DFT results

compound & symmetry & case & theory & result & experiment \\
\hline
Zr$_3$IrCu$_2$ & No. 65 & 193Ir Mössbauer effect & r2SCAN & δ$_{IS}$ (Ir, rel. to Ir metal) 2.30 mm/s & - \\
U3Ni3Sb4 & I-43d & - & HSE06 & computed lowest direct bandgap 1.15 eV & band gap = 0.27 eV (Y3Au3Sb4 type, polycrystal, thermal gap from exp(Eg/2kT) above about 230 K, resistivity and Hall effect) \\